Calculated properties

r2SCAN meta-GGA run on Ti2N in No. 136, helium interstitial (He(i)), lowest-energy site without ZPE, He coordinated by 4 Ti and 1 N finished: He Bader charge = -0.17 e, QTAIM atomic basin volume of He = 4.5 Å^3
RPBE at r²SCAN's lattice run on 3C-SiC in F-43m, Al on Si's site next to C on Si's site, 3C polytype, charge -1, Cs symmetry, local vibrational mode: the highest of 4, mostly of atoms other than the defect's C, in a phonon gap (remark: its lab check passed, but had no case like this) finished: harmonic wavenumber = 705 1/cm
HSE06 hybrid DFT run on bixbyite Y2O3, nickel on the yttrium site (Ni(Y)), charge -2, spin 1/2, on the Y site with 6 O at a mean 2.28 Å, about C1 symmetry, nucleus: Ni with 3 O at 2.01 to 2.06 Å, part of the defect and with the most spin (remark: not checked against measurements) finished: nickel-61 quadrupolar coupling constant CQ = 34.3 MHz, electric field gradient asymmetry parameter = 0.74
LDA on r²SCAN+rVV10 geometries run on a shorted capacitor of monoclinic (P21/c) ZrO2 (001) between Pt(110) electrodes, 8 cation planes thick, clamped to the polar phase's lattice, twofold axis a along the polar phase's long axis, fcc Pt strained to fit the film, abrupt single-domain model (remark: the same calculation in HSE06 missed its lab check; the electrode is strained by up to 5.3%; an electrode reconstructed) finished: (φn,top + φn,bottom)/2 = 1.44 eV, mean VBO of the two electrode interfaces (EF − EV) = 2.17 eV
RPBE//rev-vdW-DF2 run on the reaction SiH3Cl* → SiH3* + Cl* on Si-terminated tetragonal WSi2(112) precovered with 4.0 N(CH3)2 per nm², 1.24 nm² cell (remark: the barrier may be too high, as the path starts above the reactants' lowest state) finished: reverse barrier referenced to the products adsorbed separately = 2.57 eV, transition-state level on the energy profile, with the gas-phase reactant as zero = 2.73 eV, transition-state energy relative to that on the clean surface, both referenced to the gas phase = 2.13 eV
r2SCAN meta-GGA run on zircon-type ZrSiO4, iridium on the silicon site (Ir(Si)) finished: Bader charge of the Ir atom in charge state -5 = -0.12 e
rev-vdW-DF2 run on the reaction Ir(Me-amd)(CO)2* + O* → Ir(CH3NC(CH3)NCH2)(CO)2* + OH* on Ir(111) precovered with 7.4 O per nm², 1.61 nm² cell, Me-amd: N,N'-dimethylacetamidinate finished: C-H bond length in the transition state (breaking bond) = 1.38 angstrom, d(H–O) at the transition state for the incipient bond = 1.24 angstrom, ν‡ (magnitude of the imaginary frequency, fixed slab) = 1415 1/cm, net adsorbate charge at the transition state from Bader analysis = -0.22 e, zero-point energy correction to the forward activation energy = -0.23 eV
r2SCAN meta-GGA run on cubic ZnS, hydrogen interstitial complexed with a sulfur monovacancy (H(i)–V(S)), charge -1, C2v symmetry, local vibrational mode: the highest of 3, an asymmetric Zn-H-Zn stretch (remark: the cell may be too small; rough, as the stretch pulls hard on its neighbours) finished: Δω_harm (H→D at the defect) = -439.0 1/cm, harmonic isotopic frequency ratio ω_H/ωD (D substituted for the H atom of the defect) = 1.409
r2SCAN meta-GGA run on PtSi in Pnma, MnP-type structure, axes b < a < c, in tension along [010], other stresses relaxed (remark: in r2SCAN the structure is unstable, or nearly so, even before it's strained) finished: Cauchy stress at 15% tensile strain = 19.4 GPa, Cauchy stress at 16.2% tensile strain = 19.1 GPa, Cauchy stress at 17.5% tensile strain = 17.3 GPa
HSE06 on r²SCAN geometries run on InGaZnO4 in the amorphous phase, Zn atom (with a share of the trapped electrons; neighbours O at 1.99, 2.00 and 2.02 Å; nearest metal Ga at 2.44 Å; 1.86 Å from the defect) at an O vacancy with one H 3.4 Å away (charge -1; as H on metal; the missing O was bonded to 3 In and 1 Ga; the metals nearest to the vacant site are Ga at 1.5 Å, Zn at 1.9 Å, Ga at 2.2 Å, Zn at 3.2 Å and Ga at 3.3 Å) (remark: such values missed their lab check; a learned potential made the glass; metals trap two of the electrons, and in HSE06 such forms are almost never as stable as charge +1) finished: C_Q (e²qQ/h) of ⁶⁷Zn = -19.9 MHz, quadrupolar asymmetry parameter ηQ = 0.44
RPBE on r²SCAN geometries run on NiSi2 in No. 225, vacancy-mediated migration of cadmium, substitutional on the Si site, paired with a Si vacancy, chemical potentials limited by the elemental phases or spontaneous vacancy formation, competing compounds neglected (remark: the same calculation in r2SCAN missed its lab check; an upper bound; diffusion in real samples may be far faster) finished: activation energy of diffusion with equilibrium vacancies, Ni-rich = 1.35 eV, activation energy of diffusion with equilibrium vacancies, Si-rich = 1.82 eV
RPBE//r²SCAN+rVV10 run on Ge(110) whose top-layer Ge atoms each carry one H, etch step (*Ge)(*GeH)2GeCl + Cl(g) → (*GeH)2GeCl2 + *Ge• (Cl• breaking the Ge-Ge back bond), cell area 1.36 nm² (remark: not checked against measurements; without the halogen atom's spin-orbit coupling) finished: product energy with respect to the separated reactants = -1.44 eV
r²SCAN+rVV10 run on Ir_3 on H-terminated Si(100)-(2×1), one H per dimer atom, energetically lowest form found, including reactive binding to the surface (remark: this method missed its lab check; may include a change of the surface itself; an atom lies within the surface; it reacts with the surface, and a lower structure may well be missing) finished: formation energy per atom relative to the bulk metal = 1.01 eV
r2SCAN meta-GGA run on wurtzite GaN in P63mc, P on N's site next to Sc on Ga's site, net spin 1 μB at charge +1 and 0 μB at charge 0 (remark: the pair isn't bound at some charges; one charge would lose its carrier to a band) finished: offset ΔQ of the potential energy curve minima for charge states +1 and 0 = 0.87 amu^½ Å, maximum atomic displacement between charge states +1 and 0 = 0.06 angstrom
HSE06 hybrid DFT run on CuAu-I ordered GaInAs2 in No. 115, antisite arsenic on the gallium sublattice (As(Ga)), net magnetization 1 μB (q = +1), 0 μB (q = 0) (remark: such values missed their lab check) finished: E_rel (q = +1, from the q = 0 geometry) = 0.13 eV, Huang–Rhys factor S for relaxation in charge state +1 from the geometry of charge state 0 = 8.4, ħΩ (charge +1, +1/0 configuration coordinate) = 14 meV, E_rel (q = 0, from the q = +1 geometry) = 0.12 eV, Huang–Rhys factor S for relaxation in charge state 0 from the geometry of charge state +1 = 8.2, ħΩ (charge 0, +1/0 configuration coordinate) = 14 meV
PBEsol ΔSCF on r²SCAN geometries run on ZrHfO4 in No. 7, strontium on the hafnium site complexed with nitrogen on the oxygen site (Sr(Hf)–N(O)), polar orthorhombic phase, Hf and Zr in alternate (001) planes, charge -1, on the O site with 2 Hf at 2.12 to 2.24 Å and 2 Zr at 2.15 to 2.26 Å, atom: Hf with 6 O at 2.00 to 2.25 Å and 1 N at 2.12 Å, 2.1 Å from the defect (remark: such values missed their lab check, which had only other elements; the frozen core may make Hf's shifts 10 to 20% too large) finished: Hf 4f core-electron binding energy shift (ΔCEBE) relative to the pristine lattice = -0.45 eV
r2SCAN meta-GGA run on interstitial C near the interface between nitrided SiO2 and the polar faces of 4H-SiC, 0.4 Å into the 4H-SiC from interface 1, the Si face, (0001), of 4H-SiC against nitrided SiO2, bonded to 4 Si at charge +2, bonded to 4 Si at charge -2 (remark: one site in one model; the defect moves or rebonds away from this site; a charge may be bound only by the small cell; its depth differs with its charge; the same calculation in HSE06 missed its lab check) finished: effective correlation energy U (negative for negative-U behavior), charge state +1 = 1.58 eV
r2SCAN meta-GGA run on additional Ar atom in a-Ru50Ta50, avg. over cells, w/o ZPE (remark: not checked against measurements; a site's energy may be too low, if the glass itself settled; a most stable site has a host atom moved to another place, and a lower one may have been missed; a learned potential made the glass) finished: solution energy at the most stable site per atom, relative to Ar gas = 6.31 eV
optB86b-vdW on r²SCAN geometries run on AlIr in No. 221, vacancy-mediated migration of yttrium, on the Ir sublattice, in a pair with one Ir vacancy (remark: not checked against measurements; may not be converged with the cell's size) finished: solute–vacancy binding enthalpy at 0 K (positive when the pair is bound) = 0.39 eV
harmonic transition-state theory on optB88-vdW//rev-vdW-DF2 run on surface reaction CH2OH_ads → CHOH_ads + H_ads on C54-type TiSi2(131) terminated by both Si and Ti atoms (axis convention a < b < c) (remark: the same calculation in rev-vdW-DF2 missed its lab check on barriers) finished: decadic logarithm of the forward rate coefficient in s⁻¹ at 200 °C = 3.7, decadic logarithm of the forward rate coefficient in s⁻¹ at 300 °C = 5.3, decadic logarithm of the forward rate coefficient in s⁻¹ at 400 °C = 6.4, log10 of the reverse rate constant in s⁻¹ at 300 °C, per site at unit coverages = 7.1
RPBE on r²SCAN geometries run on MoN in No. 62, Ga impurity, rich limits from the elemental reference phases or the onset of spontaneous vacancy formation, neglecting secondary compound phases (remark: the same calculation in r2SCAN missed its lab check; the perfect host can distort, which makes this less sure; this route is in doubt) finished: Q (V_Mo mechanism, equilibrium, Mo-rich, from the most stable site) = 2.94 eV, N-rich equilibrium activation enthalpy of diffusion via V_Mo, with its most stable site as the zero of energy = 2.51 eV
harmonic transition-state theory on optB88-vdW//rev-vdW-DF2 run on H* + MoF5* → HF* + MoF4* on Si-terminated Mo5Si3(110) (remark: the same calculation in rev-vdW-DF2 missed its lab check on barriers; a much lower path may exist) finished: log10 of the forward reaction rate per site in s⁻¹ at unit coverages and 200 °C = -10.7, log10 of the forward reaction rate per site in s⁻¹ at unit coverages and 300 °C = -6.5, log10 of the forward reaction rate per site in s⁻¹ at unit coverages and 400 °C = -3.5, log10 of the reverse rate constant in s⁻¹ at 300 °C, per site at unit coverages = 3.3
LDA on r²SCAN+rVV10 geometries run on a free-standing (101) film of 6 cation layers cut from tetragonal (P42/nmc) ZrO2, indexed on a 3.6 × 3.6 × 5.2 Å cell, bare, doped with 2 Nd for Zr and 1 O vacancy per 45 Å² cell, dopants in the second cation layer (remark: not checked against measurements) finished: ΔE_sol for host + hexagonal Nd2O3 → Nd-doped host + monoclinic ZrO2 = -0.555 eV per Nd, dopant-induced shift in the vacuum-level step ΔE_vac (dopant side minus far side) = -1.11 eV
r²SCAN+rVV10 run on a free-standing (110) film of 4 cation layers cut from rutile (P42/mnm) SnO2, 2×1 cell, with 1 × (O replaced by 2 Cl) on each face per 43 Å² cell (remark: not checked against measurements) finished: E_surf (mean of both faces, relative to the crystal and free HCl and H2O at 0 K) = 0.63 J/m2, energy relative to bulk rutile (P42/mnm) and free HCl and H2O at 0 K = 212.2 meV per cation, substitution energy per O replaced with 2 Cl, relative to the clean slab, with HCl as reactant and H2O as by-product (negative if exothermic) = -2.369 eV, magnitude of the vacuum-level step across the film = 0.00 eV, ionisation energy change ΔIE from the bare film (bulk band-edge reference, two-face average) = 0.35 eV